Gd<sub>6</sub>MgSi<sub>2</sub>S<sub>14</sub> (P3) was studied in r2SCAN, where its electron density-of-states effective mass equals 2.1 m_0, its CB effective density of states at 300 K equals 7.6e+19 per cm³, its splitting between the lowest CB and the next like-spin CB equals 0.14 eV, its opposite-spin CB edge relative to the overall CB minimum equals 0.01 eV, its m<sub>h</sub>* equals 1.6 m_0 and its m<sub>dh</sub>* equals 1.8 m_0.